When Ca4ZnIn [#15] is calculated with DFT-r2SCAN, the unscreened plasma energy of free electrons is 2.22 eV, the least unscreened plasma energy over polarisations is 1.34 eV, the lowest plasmon is 10.27 eV, the plasmonic quality −ε1/ε2 at 633 nm is 1.1, the sunlight absorbed by an opaque piece is 34 % and the daylight through a 10 nm film is 45 %. We ran DFT-r2SCAN on Ba4Sc3UO12 [#229] and found that its unscreened plasma energy of free electrons is 0.74 eV, its lowest plasmon is 12.52 eV, its sunlight absorbed by an opaque piece is 87 %, its daylight through a 10 nm film is 95 % and its mean interband ε2 from 800 to 2500 nm is 2.2. We ran DFT-r2SCAN on La12Ni6Te [#204] and found that its unscreened plasma energy of free electrons is 1.66 eV, its lowest plasmon is 10.46 eV, its plasmonic quality −ε1/ε2 at 633 nm is 0.17, its sunlight absorbed by an opaque piece is 40 %, its daylight through a 10 nm film is 29 % and its mean interband ε2 from 800 to 2500 nm is 43. We ran DFT-r2SCAN on ZrCuZn [#189] and found that its unscreened plasma energy of free electrons is 3.05 eV, its least unscreened plasma energy over polarisations is 1.87 eV, its lowest plasmon is 14.33 eV, its plasmonic quality −ε1/ε2 at 633 nm is 0.02, its sunlight absorbed by an opaque piece is 43 % and its daylight through a 10 nm film is 19 %. When MgZrRh2 [Fm-3m] is calculated with DFT-r2SCAN, the unscreened plasma energy of free electrons is 3.46 eV, the lowest plasmon is 13.65 eV, the sunlight absorbed by an opaque piece is 42 %, the daylight through a 10 nm film is 32 % and the mean interband ε2 from 800 to 2500 nm is 52. When SrRhSb [Pnma] is calculated with DFT-r2SCAN, the unscreened plasma energy of free electrons is 3.31 eV, the least unscreened plasma energy over polarisations is 2.81 eV, the lowest plasmon is 13.07 eV, the plasmonic quality −ε1/ε2 at 633 nm is 0.04, the sunlight absorbed by an opaque piece is 49 % and the daylight through a 10 nm film is 52 %. When Ta3Nb4Ni6 [#166] is calculated with DFT-r2SCAN, the unscreened plasma energy of free electrons is 2.79 eV, the least unscreened plasma energy over polarisations is 2.62 eV, the lowest plasmon is 9.24 eV, the plasmonic quality −ε1/ε2 at 633 nm is 0.11, the sunlight absorbed by an opaque piece is 35 % and the daylight through a 10 nm film is 17 %. We ran DFT-r2SCAN on Ir3Si2 [#164] and found that its unscreened plasma energy of free electrons is 6.54 eV, its least unscreened plasma energy over polarisations is 5.93 eV, its lowest plasmon is 22.94 eV, its sunlight absorbed by an opaque piece is 43 %, its daylight through a 10 nm film is 29 % and its width of hyperbolic range is 0.00 eV. When Nb3C2 [#164] is calculated with DFT-r2SCAN, the unscreened plasma energy of free electrons is 2.61 eV, the least unscreened plasma energy over polarisations is 1.30 eV, the lowest plasmon is 22.42 eV, the sunlight absorbed by an opaque piece is 42 %, the daylight through a 10 nm film is 18 % and the width of hyperbolic range is 0.00 eV. We ran DFT-r2SCAN on MoCr4Al [#216] and found that its unscreened plasma energy of free electrons is 4.69 eV, its lowest plasmon is 21.03 eV, its sunlight absorbed by an opaque piece is 37 %, its daylight through a 10 nm film is 10 % and its mean interband ε2 from 800 to 2500 nm is 34. We ran DFT-r2SCAN on ScMgZn11 [#12] and found that its unscreened plasma energy of free electrons is 5.34 eV, its least unscreened plasma energy over polarisations is 4.62 eV, its lowest plasmon is 12.48 eV, its plasmonic quality −ε1/ε2 at 633 nm is 0.10, its sunlight absorbed by an opaque piece is 31 % and its daylight through a 10 nm film is 10 %. When Ca2NiZn4Ga3 [#115] is calculated with DFT-r2SCAN, the unscreened plasma energy of free electrons is 5.15 eV, the least unscreened plasma energy over polarisations is 3.86 eV, the lowest plasmon is 12.89 eV, the plasmonic quality −ε1/ε2 at 633 nm is 0.45, the sunlight absorbed by an opaque piece is 33 % and the daylight through a 10 nm film is 27 %.